PET-OMAD-S (machine-learned potential) gives Si3 Sn7 (No. 44) (ε_biax = +1% in the (001) plane) a cell volume per atom of 24.1 Å3/atom.